| Crystal | Space group | System | Functional | Remark | Result |
|---|---|---|---|---|---|
| Mg-Sc-Zn compound MgScZn3 | P2_1/m | neutral Zn-site vacancy (9-fold site), 40-atom host supercell | r2SCAN meta-GGA | - | mean density of states in a window of roughly ±0.4 eV centred on EF 0.485 states/eV per atom |
| ordered Ag3In0.5Al0.5 | P4/mmm | Pb dopant on an Ag site (next to 8 Ag, 2 Al and 2 In), 1 out of 24 | OFR2 | - | mean density of states in a window of roughly ±0.4 eV centred on EF 0.294 states/eV per atom |
| Ir-In compound IrIn3 | Pnma | (100) surface plane, d_slab = 7.5 Å | HSE06 hybrid DFT | - | mean density of states in a window of roughly ±0.4 eV centred on EF 0.372 states/eV per atom |
| A15 Ti3Ir | - | - | r²SCAN+SOC | - | mean density of states in a window of roughly ±0.4 eV centred on EF 1.222 states/eV per atom |
| ordered WGe0.75Si1.25 | Amm2 | - | DFT-LDA | - | mean density of states in a window of roughly ±0.4 eV centred on EF 0.178 states/eV per atom |
| Cr-Al compound CrAl7 | Fm-3m | neutral Cr on the Al site (next to 12 Al), 32-atom host supercell | rev-vdW-DF2 | - | mean density of states in a window of roughly ±0.4 eV centred on EF 0.498 states/eV per atom; degree of spin polarisation around EF -2.69 %; largest atomic spin magnetic moment 2.671 μB |
| V-Rh-Co compound V4Rh4Co | I4/mmm | Au dopant on a Rh site, 1 out of 12 | DFT (PBEsol) | - | mean density of states in a window of roughly ±0.4 eV centred on EF 1.111 states/eV per atom |
| RuNiGaAl | Pmmm | - | HISS | - | mean density of states in a window of roughly ±0.4 eV centred on EF 0.155 states/eV per atom |
| tantalum niobium chromium carbide (Ta3Nb2CrC6) | P3m1 | Fe dopant on a Cr site, 1 out of 4 | r²SCAN+rVV10 | - | mean density of states in a window of roughly ±0.4 eV centred on EF 0.320 states/eV per atom; degree of spin polarisation around EF -4.61 %; total spin magnetic moment of the cell 9.191 μB; largest atomic spin magnetic moment 2.659 μB |
| C1 N5 Ta2 W4 | P3m1 | neutral C-site vacancy, 48-atom host supercell | HSE06 hybrid DFT | - | mean density of states in a window of roughly ±0.4 eV centred on EF 0.261 states/eV per atom |
| La-Pd compound La3Pd | Cmcm | neutral Pd-site vacancy, 24-atom host supercell | OFR2 | - | mean density of states in a window of roughly ±0.4 eV centred on EF 1.432 states/eV per atom |
| Ba-Pd-Ga compound BaPd3Ga2 | P6/mmm | Si dopant on a Ga site, 1 out of 12 | DFT (PBEsol) | - | mean density of states in a window of roughly ±0.4 eV centred on EF 0.364 states/eV per atom |
| Ni-Cu compound NiCu | R-3m | neutral Cu-site vacancy, 36-atom host supercell | DFT (PBEsol) | - | mean density of states in a window of roughly ±0.4 eV centred on EF 1.078 states/eV per atom; degree of spin polarisation around EF -42.64 %; total spin magnetic moment of the cell 7.979 μB; largest atomic spin magnetic moment 0.529 μB |
| Sr-Mg-Rh compound SrMg2Rh | R3m | Ca dopant on a Mg site (site 1 of 2), 1 out of 16 | optPBE-vdW | - | mean density of states in a window of roughly ±0.4 eV centred on EF 0.513 states/eV per atom |
| hafnium telluride (Hf5Te8) | C2/m | neutral Hf-site vacancy (site 1 of 3), 26-atom host supercell | DFT (PBEsol) | - | mean density of states in a window of roughly ±0.4 eV centred on EF 0.387 states/eV per atom |
| Ge1 Si5 W3 | Fmm2 | In dopant on a Si site (next to 1 Ge, 4 Si and 5 W), 1 out of 15 | DFT (PBEsol) | - | mean density of states in a window of roughly ±0.4 eV centred on EF 0.211 states/eV per atom |
| CsCl-type ruthenium monoaluminide | - | Pt dopant on an Al site, 1 out of 16 | r2SCAN meta-GGA | - | mean density of states in a window of roughly ±0.4 eV centred on EF 0.754 states/eV per atom |
| hafnium zirconium niobium sulfide (Hf2Zr2NbS10) | P-3m1 | neutral S on the Zr site, 45-atom host supercell | HSEsol | - | mean density of states in a window of roughly ±0.4 eV centred on EF 0.166 states/eV per atom |
| tantalum titanium carbide (Ta5Ti2C7) | R-3m | - | HSE06 hybrid DFT | - | mean density of states in a window of roughly ±0.4 eV centred on EF 0.234 states/eV per atom |
| Sc2Pd4ZnIn | R-3m | Ag substituting for In, 1 in 4 | r2SCAN meta-GGA | - | mean density of states in a window of roughly ±0.4 eV centred on EF 0.527 states/eV per atom |
| Zn-Al compound Zn7Al | P-6m2 | - | r²SCAN+SOC | - | mean density of states in a window of roughly ±0.4 eV centred on EF 0.215 states/eV per atom |
| Ta-Pd compound TaPd | P4/nmm | - | r²SCAN+rVV10 | - | mean density of states in a window of roughly ±0.4 eV centred on EF 0.555 states/eV per atom |
| Sr-Ag-Ga compound Sr3Ag2Ga7 | C2/m | neutral Ga-site vacancy (7-fold site), 36-atom host supercell | r2SCAN meta-GGA | - | mean density of states in a window of roughly ±0.4 eV centred on EF 0.377 states/eV per atom |
| Sr3MgN | Pm-3m | O substituting for N, 1 in 8 | r2SCAN meta-GGA | - | mean density of states in a window of roughly ±0.4 eV centred on EF 0.738 states/eV per atom |
| Mo3 S6 Se2 Sn1 | P3m1 | - | MS-B86bl | - | mean density of states in a window of roughly ±0.4 eV centred on EF 0.060 states/eV per atom |
| strontium silver silicide (SrAg2Si2) | I4/mmm | La dopant on a Sr site, 1 out of 5 | r2SCAN meta-GGA | - | mean density of states in a window of roughly ±0.4 eV centred on EF 0.292 states/eV per atom |
| tantalum triselenide (TaSe3) | P2_1/m | - | HSE06 hybrid DFT | - | mean density of states in a window of roughly ±0.4 eV centred on EF 0.122 states/eV per atom |
| Hf4 S8 Te2 Zr1 | P3m1 | - | r²SCAN+D3(BJ) | - | mean density of states in a window of roughly ±0.4 eV centred on EF 0.211 states/eV per atom |
| titanium niobium aluminum nitride (TiNbAlN) | P-6m2 | neutral Nb on the Al site (next to 6 Al and 6 Nb), 32-atom host supercell | HSE06 hybrid DFT | - | mean density of states in a window of roughly ±0.4 eV centred on EF 0.359 states/eV per atom |
| 2H-tantalum disulphide | P6_3/mmc | Sn dopant on a S site, x_Sn = 25% | HSE06+D3(BJ) | - | mean density of states in a window of roughly ±0.4 eV centred on EF 0.400 states/eV per atom |
| cobalt niobium sulfide (CoNb3S6) | P6_322 | - | HSE06 hybrid DFT | doubtful: a missing or small moment may come from starting with too little spin, or none | mean density of states in a window of roughly ±0.4 eV centred on EF 0.184 states/eV per atom |
| Y-Pt-Ni compound Y3Pt2Ni | P2_1/m | neutral Y-site vacancy (next to 2 Ni and 5 Pt), 24-atom host supercell | r²SCAN+rVV10 | - | mean density of states in a window of roughly ±0.4 eV centred on EF 0.592 states/eV per atom |